Calculated properties

Within RPBE on r2SCAN geometries, Cu on Ta's site in amorphous TaB2 (mean over sites) (remark: not checked against measurements; a learned potential made the glass; some hops differ from the host atom's; sites were chosen for an easy hop of the host's atom) is found to have an energy gained on bringing a Ta vacancy from far away to a neighbouring site of 0.04 eV. substitutional rhodium on an tantalum site in a-TaC (site average) was studied in PBEsol on r2SCAN geometries (remark: not checked against measurements; a learned potential made the glass; some hops don't start from their lowest state; some hops differ from the host atom's; sites were chosen for an easy hop of the host's atom), where its energy gained on bringing a Ta vacancy from far away to a neighbouring site equals -0.25 eV and its activation energy of the vacancy hop relative to that of Ta itself (difference in barriers minus vacancy binding) equals -0.57 eV. Within PBEsol on r2SCAN geometries, V-for-Ta substitution in amorphous Ru₅₀Ta₅₀ (site average) (remark: not checked against measurements; a learned potential made the glass; only 1 site gave a value; sites were chosen for an easy hop of the host's atom) is found to have an energy gained on bringing a Ta vacancy from far away to a neighbouring site of -0.04 eV. Within PBEsol on r2SCAN geometries, substitutional tin on an tantalum site in a-TaN (site average) (remark: not checked against measurements; a learned potential made the glass; some hops differ from the host atom's; only 1 site gave a value; sites were chosen for an easy hop of the host's atom) is found to have an energy gained on bringing a Ta vacancy from far away to a neighbouring site of 2.20 eV and an activation energy of the vacancy hop relative to that of Ta itself (difference in barriers minus vacancy binding) of -1.98 eV. Within RPBE on r2SCAN geometries, Ir on Ta's site in amorphous Ta75Si25 (mean over sites) (remark: not checked against measurements; a learned potential made the glass; sites were chosen for an easy hop of the host's atom) is found to have an energy gained on bringing a Ta vacancy from far away to a neighbouring site of 0.05 eV, a vacancy-mediated migration barrier into an adjacent Ta vacancy of 1.20 eV and an activation energy of the vacancy hop relative to that of Ta itself (difference in barriers minus vacancy binding) of 0.69 eV. Within r2SCAN meta-GGA, substitutional boron on an tantalum site in a-Ta₄N₅ (site average) (remark: not checked against measurements; a learned potential made the glass; some hops differ from the host atom's; only 2 sites gave a value; sites were chosen for an easy hop of the host's atom) is found to have an energy gained on bringing a Ta vacancy from far away to a neighbouring site of -0.14 eV and an activation energy of the vacancy hop relative to that of Ta itself (difference in barriers minus vacancy binding) of -0.18 eV. substitutional yttrium on an tantalum site in a-Ta₄N₅ (site average) was studied in PBEsol on r2SCAN geometries (remark: not checked against measurements; a learned potential made the glass; only 2 sites gave a value; sites were chosen for an easy hop of the host's atom), where its energy gained on bringing a Ta vacancy from far away to a neighbouring site equals 0.21 eV, its vacancy-mediated migration barrier into an adjacent Ta vacancy equals 1.21 eV and its activation energy of the vacancy hop relative to that of Ta itself (difference in barriers minus vacancy binding) equals -0.44 eV. Within r2SCAN meta-GGA, substitutional magnesium on an tantalum site in a-Ru₃₇Ta₃₇N₂₆ (site average) (remark: not checked against measurements; a learned potential made the glass; only 2 sites gave a value; sites were chosen for an easy hop of the host's atom) is found to have an energy gained on bringing a Ta vacancy from far away to a neighbouring site of -0.16 eV, a vacancy-mediated migration barrier into an adjacent Ta vacancy of 0.49 eV and an activation energy of the vacancy hop relative to that of Ta itself (difference in barriers minus vacancy binding) of -0.86 eV. Within RPBE on r2SCAN geometries, substitutional silicon on an tantalum site in a-Ta₄N₅ (site average) (remark: not checked against measurements; a learned potential made the glass; some hops differ from the host atom's; sites were chosen for an easy hop of the host's atom) is found to have an energy gained on bringing a Ta vacancy from far away to a neighbouring site of 0.21 eV and an activation energy of the vacancy hop relative to that of Ta itself (difference in barriers minus vacancy binding) of -0.57 eV. substitutional boron on an tantalum site in a-Ta₃₆Si₁₄N₅₀ (site average) was studied in RPBE on r2SCAN geometries (remark: not checked against measurements; a learned potential made the glass; some hops differ from the host atom's; only 1 site gave a value; sites were chosen for an easy hop of the host's atom), where its energy gained on bringing a Ta vacancy from far away to a neighbouring site equals -0.10 eV and its activation energy of the vacancy hop relative to that of Ta itself (difference in barriers minus vacancy binding) equals -0.29 eV. Within r2SCAN meta-GGA, substitutional platinum on an tantalum site in a-TaN (site average) (remark: not checked against measurements; a learned potential made the glass; some hops differ from the host atom's; some hops don't start from their lowest state; sites were chosen for an easy hop of the host's atom) is found to have an energy gained on bringing a Ta vacancy from far away to a neighbouring site of 0.53 eV and an activation energy of the vacancy hop relative to that of Ta itself (difference in barriers minus vacancy binding) of -1.31 eV. Within RPBE on r2SCAN geometries, substitutional silicon on an tantalum site in a-Ta₄N (site average) (remark: not checked against measurements; a learned potential made the glass; sites were chosen for an easy hop of the host's atom) is found to have an energy gained on bringing a Ta vacancy from far away to a neighbouring site of -0.05 eV, a vacancy-mediated migration barrier into an adjacent Ta vacancy of 0.79 eV and an activation energy of the vacancy hop relative to that of Ta itself (difference in barriers minus vacancy binding) of 0.18 eV. Within RPBE on r2SCAN geometries, In on Ta's site in amorphous Ta4N5 (mean over sites) (remark: not checked against measurements; a learned potential made the glass; only 2 sites gave a value; sites were chosen for an easy hop of the host's atom) is found to have an energy gained on bringing a Ta vacancy from far away to a neighbouring site of 0.05 eV. Within RPBE on r2SCAN geometries, substitutional silicon on an tantalum site in a-Ta₅₀Si₂₀N₃₀ (site average) (remark: not checked against measurements; a learned potential made the glass; some hops differ from the host atom's; only 2 sites gave a value; sites were chosen for an easy hop of the host's atom) is found to have an energy gained on bringing a Ta vacancy from far away to a neighbouring site of 0.15 eV. Zr on Ta's site in amorphous Ta2N (mean over sites) was studied in RPBE on r2SCAN geometries (remark: not checked against measurements; a learned potential made the glass; sites were chosen for an easy hop of the host's atom), where its energy gained on bringing a Ta vacancy from far away to a neighbouring site equals 0.49 eV, its vacancy-mediated migration barrier into an adjacent Ta vacancy equals 0.62 eV and its activation energy of the vacancy hop relative to that of Ta itself (difference in barriers minus vacancy binding) equals -0.65 eV. Within PBEsol on r2SCAN geometries, substitutional tungsten on an tantalum site in a-Ta₄N (site average) (remark: not checked against measurements; a learned potential made the glass; some hops differ from the host atom's; sites were chosen for an easy hop of the host's atom) is found to have an energy gained on bringing a Ta vacancy from far away to a neighbouring site of -0.18 eV and an activation energy of the vacancy hop relative to that of Ta itself (difference in barriers minus vacancy binding) of 0.62 eV. Within PBEsol on r2SCAN geometries, substitutional silver on an tantalum site in a-Ta₇₅Si₂₅ (site average) (remark: not checked against measurements; a learned potential made the glass; sites were chosen for an easy hop of the host's atom) is found to have an energy gained on bringing a Ta vacancy from far away to a neighbouring site of 0.31 eV, a vacancy-mediated migration barrier into an adjacent Ta vacancy of 0.36 eV and an activation energy of the vacancy hop relative to that of Ta itself (difference in barriers minus vacancy binding) of -0.36 eV. substitutional silver on an tantalum site in a-Cu₅₀Ta₅₀ (site average) was studied in PBEsol on r2SCAN geometries (remark: not checked against measurements; a learned potential made the glass; only 2 sites gave a value; sites were chosen for an easy hop of the host's atom), where its energy gained on bringing a Ta vacancy from far away to a neighbouring site equals 0.13 eV and its vacancy-mediated migration barrier into an adjacent Ta vacancy equals 0.29 eV. substitutional rhodium on an tantalum site in a-Ta₅₀C₂₅N₂₅ (site average) was studied in RPBE on r2SCAN geometries (remark: not checked against measurements; a learned potential made the glass; sites were chosen for an easy hop of the host's atom), where its energy gained on bringing a Ta vacancy from far away to a neighbouring site equals -0.52 eV. Ag on Ta's site in amorphous Ta2N (mean over sites) was studied in RPBE on r2SCAN geometries (remark: not checked against measurements; a learned potential made the glass; only 1 site gave a value; sites were chosen for an easy hop of the host's atom), where its energy gained on bringing a Ta vacancy from far away to a neighbouring site equals 0.51 eV. substitutional palladium on an tantalum site in a-TaN (site average) was studied in PBEsol on r2SCAN geometries (remark: not checked against measurements; a learned potential made the glass; some hops differ from the host atom's; only 2 sites gave a value; sites were chosen for an easy hop of the host's atom), where its energy gained on bringing a Ta vacancy from far away to a neighbouring site equals 0.10 eV. Li on Ta's site in amorphous TaN (mean over sites) was studied in PBEsol on r2SCAN geometries (remark: not checked against measurements; a learned potential made the glass; some hops differ from the host atom's; only 2 sites gave a value; sites were chosen for an easy hop of the host's atom), where its energy gained on bringing a Ta vacancy from far away to a neighbouring site equals 0.07 eV and its activation energy of the vacancy hop relative to that of Ta itself (difference in barriers minus vacancy binding) equals -1.92 eV. substitutional iridium on an tantalum site in a-Ta₂N (site average) was studied in PBEsol on r2SCAN geometries (remark: not checked against measurements; a learned potential made the glass; some hops don't start from their lowest state; some hops differ from the host atom's; only 2 sites gave a value; sites were chosen for an easy hop of the host's atom), where its energy gained on bringing a Ta vacancy from far away to a neighbouring site equals 0.38 eV. Within r2SCAN meta-GGA, Ag on Ta's site in amorphous TaC (mean over sites) (remark: not checked against measurements; a learned potential made the glass; some hops differ from the host atom's; some hops don't start from their lowest state; sites were chosen for an easy hop of the host's atom) is found to have an energy gained on bringing a Ta vacancy from far away to a neighbouring site of 0.30 eV.